Ni2Zn3Si (Fd-3m): theory against experiment

Lattice constant a. Calculations give 10.73 Å with DFT-PBE. In the lab it is 10.718 Å (eta (unfilled Ti2Ni type)).